Simulation summary

Task: estimate the HSE result for O vacancy decorated with 2 F atoms near the amorphous HfO2/amorphous InGa3Zn2O8 interface (1.0 Å into the amorphous HfO2 from interface 1) (remark: one site in one model; includes a wider rearrangement of the stack; a lower structure may be missing; not checked against measurements).
Answer: binding energy (positive if bound) relative to 2 separate atoms of interstitial F 4.0 Å into the amorphous HfO2 (Fermi level at the VBM of amorphous InGa3Zn2O8) -1.81 eV, binding energy (positive if bound) relative to 2 separate atoms of interstitial F 4.0 Å into the amorphous HfO2 (Fermi level at mid-gap of amorphous InGa3Zn2O8) 1.84 eV and binding energy (positive if bound) relative to 2 separate atoms of interstitial F 4.0 Å into the amorphous HfO2 (Fermi level at the CBM of amorphous InGa3Zn2O8) 2.19 eV